DFT results

compound	symmetry	functional	result
C8H6Te2	P21/c, No. 14	r²SCAN+D3(BJ)	volume 13.4 Å³ per atom
NdO6RuSr2	Fm-3m, No. 225	SevenNet-l3i5 (machine-learned potential)	lowest optical phonon at the zone centre (negative if imaginary) -174.5 cm⁻¹